DFT results

Crystal; System; Method; Remark; Result
a-In-Ga-O (cation ratio In:Ga = 1:2); "O atom (bonded to 1 In and 2 Ga; 2.79 Å from the defect) at an O vacancy (charge 0; the missing O was bonded to 3 Ga; nearest metals Ga at 1.6 Å, Ga at 2.0 Å, Ga at 2.1 Å, In at 3.3 Å and Ga at 3.4 Å)"; r2SCAN meta-GGA; "such values missed their lab check; a learned potential made the glass; includes a lasting rearrangement of the glass"; "¹⁷O NMR quadrupolar coupling parameter C_Q -2.30 MHz; quadrupolar asymmetry 0.21"
amorphous In-Ga oxide (In:Ga = 3:1); "O atom (bonded to 4 In; 3.28 Å from the defect) at an O vacancy holding one H (charge +1; as H on metal; the missing O was bonded to 3 In and 1 Ga; nearest metals In at 2.0 Å, In at 2.1 Å, Ga at 2.1 Å, In at 2.7 Å and Ga at 3.7 Å)"; HSE06 on r²SCAN geometries; "such values missed their lab check; a learned potential made the glass"; ¹⁷O NMR quadrupolar coupling parameter C_Q -3.48 MHz
amorphous In-Ga-Zn-O (In:Ga:Zn = 5:1:6); O atom (bonded to 2 In and 2 Zn at 1.94 to 2.25 Å), defect-free, quenched sample 7; HSE06 on r²SCAN geometries; "such values missed their lab check; a learned potential made the glass"; ¹⁷O NMR quadrupolar coupling parameter C_Q -3.49 MHz
amorphous In-Ga-Zn-O (In:Ga:Zn = 1:3:6); "O atom (bonded to 1 In and 2 Ga; 3.08 Å from the defect) at an O vacancy (charge +2; the missing O was bonded to 2 Ga and 1 Zn; nearest metals Ga at 1.8 Å, Zn at 1.9 Å, Ga at 2.7 Å, In at 3.1 Å and Zn at 3.1 Å)"; r2SCAN meta-GGA; "such values missed their lab check; a learned potential made the glass"; "¹⁷O NMR quadrupolar coupling parameter C_Q 3.52 MHz; quadrupolar asymmetry 0.81"
a-In-Zn-O (cation ratio In:Zn = 1:1); "O atom (bonded to 2 In and 1 Zn; 1.80 Å from the defect) at an O vacancy with one H 4.2 Å away (charge +1; as H on metal; the missing O was bonded to 3 In and 1 Zn; the metals nearest to the vacant site are In at 2.0 Å, In at 2.3 Å, In at 2.5 Å, Zn at 2.6 Å and Zn at 2.6 Å)"; LAK on r²SCAN geometries; "such values missed their lab check; a learned potential made the glass"; ¹⁷O NMR quadrupolar coupling parameter C_Q 3.87 MHz
amorphous In-Ga-Zn-O (In:Ga:Zn = 1:4:1); "O atom (bonded to 3 Ga; to 2 Ga and 1 Zn without the defect; 3.90 Å from the defect) at an O vacancy (charge +2; the missing O was bonded to 2 Ga and 1 Zn; nearest metals Ga at 1.6 Å, Ga at 2.4 Å, Zn at 2.7 Å, Ga at 3.0 Å and Ga at 3.5 Å)"; LAK on r²SCAN geometries; "such values missed their lab check; a learned potential made the glass; includes a lasting rearrangement of the glass"; ¹⁷O NMR quadrupolar coupling parameter C_Q 5.51 MHz
a-Ga-Zn-O (cation ratio Ga:Zn = 1:5); O atom (bonded to 1 Ga and 3 Zn at 1.88 to 2.02 Å), defect-free, quenched sample 7; HSE06 on r²SCAN geometries; "such values missed their lab check; a learned potential made the glass"; ¹⁷O NMR quadrupolar coupling parameter C_Q -3.48 MHz
amorphous Ga-Zn oxide (Ga:Zn = 2:1); "O atom (bonded to 2 Ga and 1 Zn; 3.57 Å from the defect) at interstitial H (charge +1; as a hydroxyl; nearest metals Ga at 2.4 Å, Zn at 2.5 Å, Ga at 2.5 Å, Ga at 2.6 Å and Zn at 3.3 Å)"; HSE06 on r²SCAN geometries; "such values missed their lab check; a learned potential made the glass"; ¹⁷O NMR quadrupolar coupling parameter C_Q 5.63 MHz
a-In-Zn-O (cation ratio In:Zn = 2:1); O atom (bonded to 2 In and 2 Zn at 2.01 to 2.20 Å), defect-free, quenched sample 5; r2SCAN meta-GGA; "such values missed their lab check; a learned potential made the glass"; "¹⁷O NMR quadrupolar coupling parameter C_Q 1.09 MHz; quadrupolar asymmetry 0.80"
amorphous In-Zn oxide (In:Zn = 1:2); "O atom (bonded to 1 In and 3 Zn; 3.24 Å from the defect) at an O vacancy (charge +2; the missing O was bonded to 1 In and 3 Zn; nearest metals Zn at 1.8 Å, In at 2.5 Å, Zn at 2.5 Å, Zn at 2.6 Å and In at 3.3 Å)"; r2SCAN meta-GGA; "such values missed their lab check; a learned potential made the glass; includes a lasting rearrangement of the glass"; "¹⁷O NMR quadrupolar coupling parameter C_Q 3.15 MHz; quadrupolar asymmetry 0.78"
a-In-Zn-O (cation ratio In:Zn = 5:1); "O atom (bonded to 4 In; 3.50 Å from the defect) at an O vacancy (charge +2; the missing O was bonded to 4 In; nearest metals In at 1.8 Å, In at 2.4 Å, In at 2.9 Å, In at 3.0 Å and Zn at 3.2 Å)"; LAK on r²SCAN geometries; "such values missed their lab check; a learned potential made the glass"; ¹⁷O NMR quadrupolar coupling parameter C_Q -1.83 MHz
amorphous In-Ga-Zn-O (In:Ga:Zn = 3:1:1); "O atom (bonded to 2 In, 1 Ga and 1 Zn; 3.17 Å from the defect) at interstitial H (charge -1; as H on metal; nearest metals Zn at 1.6 Å, In at 2.0 Å, In at 2.7 Å, Ga at 3.1 Å and In at 3.4 Å)"; HSE06 on r²SCAN geometries; "such values missed their lab check; a learned potential made the glass; usually not the lowest form at this charge"; ¹⁷O NMR quadrupolar coupling parameter C_Q 3.65 MHz
amorphous In-Ga-Zn-O (In:Ga:Zn = 3:2:1); "O atom (of a hydroxyl; neighbours Zn at 1.93 Å (which has 4 O), Zn at 1.94 Å (4 O); H at 0.983 Å; 0.98 Å from the defect) at interstitial H (charge +1; as a hydroxyl; nearest metals Zn at 2.4 Å, Ga at 2.5 Å, Zn at 2.5 Å, In at 2.9 Å and In at 3.1 Å)"; HSE06 on r²SCAN geometries; "such values missed their lab check; a learned potential made the glass"; "¹⁷O NMR quadrupolar coupling parameter C_Q 6.81 MHz; quadrupolar asymmetry 0.48"
amorphous InGaZnO₄ (a-InGaZnO₄); "O atom (bonded to 3 In; to 3 In and 1 Zn without the defect; 2.94 Å from the defect) at an O vacancy with one H 2.7 Å away (charge -1; as H on metal; the missing O was bonded to 1 In and 2 Zn; the metals nearest to the vacant site are Zn at 1.2 Å, Zn at 1.8 Å, In at 2.3 Å, Ga at 2.9 Å and Ga at 2.9 Å)"; HSE06 on r²SCAN geometries; "such values missed their lab check; a learned potential made the glass; metals trap two of the electrons, and in HSE06 such forms are almost never as stable as charge +1"; ¹⁷O NMR quadrupolar coupling parameter C_Q 5.34 MHz
a-In-Zn-O (cation ratio In:Zn = 1:5); O atom (bonded to 4 Zn at 1.86 to 2.06 Å), defect-free, quenched sample 5; HSE06 on r²SCAN geometries; "such values missed their lab check; a learned potential made the glass; the sign means little, as η is near 1"; ¹⁷O NMR quadrupolar coupling parameter C_Q -1.89 MHz
amorphous In-Ga-Zn-O (In:Ga:Zn = 2:1:2); "O atom (neighbours Ga at 1.84 Å (which has 4 O), Zn at 1.87 Å (3 O), Zn at 1.91 Å (4 O); 3.33 Å from the defect) at an O vacancy (charge 0; the missing O was bonded to 2 In and 1 Zn; nearest metals In at 1.9 Å, Zn at 2.3 Å, Zn at 2.6 Å, In at 2.7 Å and Zn at 3.2 Å)"; r2SCAN meta-GGA; "such values missed their lab check; a learned potential made the glass; it may ionize in a larger cell"; "¹⁷O NMR quadrupolar coupling parameter C_Q 4.61 MHz; quadrupolar asymmetry 0.47"
amorphous In-Ga-Zn oxide (In:Ga:Zn = 1:2:1); O atom (bonded to 1 In and 2 Ga at 1.83 to 2.17 Å), defect-free, quenched sample 7; HSE06 on r²SCAN geometries; "such values missed their lab check; a learned potential made the glass"; ¹⁷O NMR quadrupolar coupling parameter C_Q 5.87 MHz
a-In-Ga-O (cation ratio In:Ga = 2:1); "O atom (bonded to 4 In; 2.88 Å from the defect) at an O vacancy holding one H (charge +1; as H on metal; the missing O was bonded to 4 In; nearest metals In at 2.0 Å, In at 2.3 Å, In at 2.4 Å, In at 2.5 Å and In at 3.3 Å)"; HSE06 on r²SCAN geometries; "such values missed their lab check; a learned potential made the glass; includes a lasting rearrangement of the glass"; ¹⁷O NMR quadrupolar coupling parameter C_Q -1.44 MHz
amorphous In-Ga-Zn-O (In:Ga:Zn = 2:3:1); "O atom (bonded to 1 In and 2 Ga; 3.21 Å from the defect) at an O vacancy (charge +2; the missing O was bonded to 2 Ga and 1 Zn; nearest metals Ga at 2.0 Å, Zn at 2.1 Å, Zn at 2.7 Å, Ga at 3.2 Å and Ga at 3.2 Å)"; LAK on r²SCAN geometries; "such values missed their lab check; a learned potential made the glass; includes a lasting rearrangement of the glass"; ¹⁷O NMR quadrupolar coupling parameter C_Q 5.41 MHz
amorphous In-Ga oxide (In:Ga = 1:5); O atom (bonded to 3 Ga at 1.85 to 1.94 Å), defect-free, quenched sample 6; r2SCAN meta-GGA; "such values missed their lab check; a learned potential made the glass"; "¹⁷O NMR quadrupolar coupling parameter C_Q 6.44 MHz; quadrupolar asymmetry 0.32"
amorphous In-Ga-Zn-O (In:Ga:Zn = 5:1:3); "O atom (bonded to 4 In; 2.60 Å from the defect) at interstitial H (charge -1; as H on metal; nearest metals Zn at 1.7 Å, In at 1.9 Å, Zn at 2.6 Å, In at 3.2 Å and In at 3.3 Å)"; r2SCAN meta-GGA; "such values missed their lab check; a learned potential made the glass; usually not the lowest form at this charge; includes a lasting rearrangement of the glass"; "¹⁷O NMR quadrupolar coupling parameter C_Q 2.52 MHz; quadrupolar asymmetry 0.05"
amorphous In-Ga-Zn-O (In:Ga:Zn = 2:1:3); "O atom (bonded to 1 In, 1 Ga and 1 Zn; 2.87 Å from the defect) at an O vacancy (charge 0; the missing O was bonded to 2 In, 1 Ga and 1 Zn; nearest metals In at 2.3 Å, In at 2.4 Å, Zn at 2.5 Å, Ga at 3.0 Å and Zn at 3.2 Å)"; LAK on r²SCAN geometries; "such values missed their lab check; a learned potential made the glass"; ¹⁷O NMR quadrupolar coupling parameter C_Q 4.71 MHz
amorphous In-Ga-Zn-O (In:Ga:Zn = 4:1:1); "O atom (neighbours Ga at 1.85 Å (which has 4 O), In at 2.06 Å (5 O), In at 2.14 Å (5 O); 2.33 Å from the defect) at an O vacancy (charge +2; the missing O was bonded to 2 In and 1 Ga; nearest metals In at 2.5 Å, Ga at 2.6 Å, In at 2.6 Å, In at 3.2 Å and In at 3.5 Å)"; r2SCAN meta-GGA; "such values missed their lab check; a learned potential made the glass"; "¹⁷O NMR quadrupolar coupling parameter C_Q 5.56 MHz; quadrupolar asymmetry 0.13"
amorphous In-Zn oxide (In:Zn = 1:3); "O atom (bonded to 4 Zn; to 3 Zn without the defect; 3.25 Å from the defect) at an O vacancy holding two H (charge +2; as one H on metal and a hydroxyl; the missing O was bonded to 4 Zn; nearest metals Zn at 1.9 Å, Zn at 1.9 Å, Zn at 2.1 Å, Zn at 3.2 Å and Zn at 3.4 Å)"; LAK on r²SCAN geometries; "such values missed their lab check; a learned potential made the glass"; ¹⁷O NMR quadrupolar coupling parameter C_Q -1.94 MHz
amorphous In-Ga-Zn oxide (In:Ga:Zn = 2:1:1); O atom (bonded to 3 In and 1 Zn at 1.96 to 2.23 Å), defect-free, quenched sample 8; r2SCAN meta-GGA; "such values missed their lab check; a learned potential made the glass"; "¹⁷O NMR quadrupolar coupling parameter C_Q -2.33 MHz; quadrupolar asymmetry 0.53"
a-Ga-Zn-O (cation ratio Ga:Zn = 5:1); "O atom (bonded to 2 Ga and 1 Zn; 3.84 Å from the defect) (the lower in coupling of 2 such) at interstitial H (charge +1; as a hydroxyl; nearest metals Ga at 2.4 Å, Ga at 2.5 Å, Ga at 2.9 Å, Ga at 3.0 Å and Ga at 3.0 Å)"; LAK on r²SCAN geometries; "such values missed their lab check; a learned potential made the glass"; ¹⁷O NMR quadrupolar coupling parameter C_Q 3.83 MHz
a-In-Ga-O (cation ratio In:Ga = 1:1); "O atom (bonded to 2 In and 2 Ga; 2.65 Å from the defect) at an O vacancy (charge 0; the missing O was bonded to 3 In and 1 Ga; nearest metals Ga at 1.5 Å, In at 2.0 Å, In at 2.4 Å, In at 2.5 Å and Ga at 3.5 Å)"; r2SCAN meta-GGA; "such values missed their lab check; a learned potential made the glass"; "¹⁷O NMR quadrupolar coupling parameter C_Q 4.35 MHz; quadrupolar asymmetry 0.42"
amorphous In-Ga-Zn-O (In:Ga:Zn = 1:3:2); "O atom (bonded to 1 In and 2 Ga; 3.92 Å from the defect) (the lower in coupling of 2 such) at interstitial H (charge +1; as a hydroxyl; nearest metals Ga at 2.4 Å, Ga at 2.5 Å, Ga at 2.5 Å, Zn at 2.6 Å and In at 3.1 Å)"; HSE06 on r²SCAN geometries; "such values missed their lab check; a learned potential made the glass"; ¹⁷O NMR quadrupolar coupling parameter C_Q 5.11 MHz